Simulation summary

With DFT (r2SCAN), we obtain for orthorhombic Ga₄WMoSb₂O₁₆ in No. 71 (remark: doubtful: the cells may be in different spin or electronic states, so their differences needn't come from the stated change) an energy of mixing from MoGa2SbO8 and WGa2SbO8 in the Cmmm structure of 10.22 meV/atom.